- YRhIrGa2 [I-4m2]: r2SCAN meta-GGA elastic modulus c11 204 GPa, elastic modulus c12 109 GPa, elastic modulus c13 106 GPa, elastic modulus c33 206 GPa, elastic modulus c44 45.7 GPa, elastic modulus c66 82.5 GPa
- TaPd2Cu [I4/mmm]: r2SCAN meta-GGA imaginary part of the dielectric constant due to interband transitions at 3 eV 21, imaginary part of the dielectric constant due to interband transitions at 5 eV 11
- Sc2InGa [P4/mmm]: r2SCAN meta-GGA DOS at E_F 0.60 per eV per atom
- RbPuGeSe4 [P-1]: r2SCAN+rVV10 width of the fully spin-polarized energy window below the VBM 0.52 eV, energy of the other spin channel's band edge above the conduction band minimum 0.74 eV
- FeCuP [P4/nmm]: r2SCAN meta-GGA E_form -0.18 eV per atom
- LaZn2Ge [P4/mmm]: r2SCAN meta-GGA elastic modulus c11 122 GPa, elastic modulus c12 59.9 GPa, elastic modulus c13 31.2 GPa, elastic modulus c33 89.3 GPa, elastic modulus c44 37.7 GPa, elastic modulus c66 57.0 GPa
- MnFe6Ge6 [P6/mmm]: r2SCAN meta-GGA DOS at E_F 0.40 per eV per atom
- Mn2FePd5 [I4/mmm]: r2SCAN meta-GGA magnetic moment 0.61 μB per atom
- TlFeMo2O8 [P-3m1]: r2SCAN+U magnetic moment 0.00 μB per atom
- ErNi2Si2 [I4/mmm]: r2SCAN meta-GGA shear elastic modulus 77.3 GPa, modulus of elasticity in tension 198 GPa, ν 0.28, ρ 7.80 g cm⁻³, bulk modulus −V(∂P/∂V) 151 GPa, universal anisotropy index (5G_V/G_R + K_V/K_R − 6) 0.18
- La8Co3Ni2 [C2/m]: r2SCAN meta-GGA E_form -0.01 eV per atom
- Tl2U3Te6 [C2/m]: r2SCAN+rVV10 per-atom electron population of the occupied Tl(6s) states 1.9, thallium 6s band centre (filled states only, Fermi level at zero) -5.23 eV, per-atom electron population of the occupied Tl(6p) states 1.0, per-atom electron population of the occupied U(6d) states 2.3, per-atom electron population of the occupied U(5f) states 3.0, uranium 5f band centre (filled states only, Fermi level at zero) -0.66 eV
- Ba3AlP3 [P21/c]: r2SCAN+rVV10 shifted to the HSE06 gap zero-frequency electronic refractive index 2.76, high-frequency dielectric constant ε_∞ 7.61, index of refraction at 589 nm 3.57, birefringence Δn at long wavelengths 0.092, birefringence at a wavelength of 589 nm 0.577, direct absorption edge (α = 1 μm⁻¹) 2.02 eV
- BaAuCmSe3 [Cmcm]: r2SCAN+rVV10 total magnetic moment 0.00 μB per formula unit
- C8H16Cl6O5Re2 [P-1]: r2SCAN+rVV10 atomic volume 11.9 A^3/atom
- Sr2AuIn [P4/mmm]: r2SCAN meta-GGA ω_p 4.59 eV, RMS Fermi velocity 6.07 ×10⁵ m/s, ρλ 16.4 ×10⁻¹⁶ Ω m², lowest plasma frequency ω_p 3.93 eV, plasma frequency along the direction where it is highest 4.88 eV, product of bulk resistivity and mean free path (ρ_0λ) along the optimal axis 15.3 ×10⁻¹⁶ Ω m²